We ran revPBE+D3(BJ) on hcp aluminum (P6₃/mmc) and found that its electronic DOS in a window of about ±0.2 eV centered on the Fermi energy is 0.397 states/eV per atom and its Fermi velocity averaged over the Fermi surface is 14.77 10⁵ m/s.
When C substituting for Ga (site 4 of 4) in Ga4Se3S (P3m1) (under +2% of biaxial strain in the (0001) plane, 1 in 16) is calculated with SevenNet-0+D3(BJ) (machine-learned potential), the energy of substitution is 4.0 eV.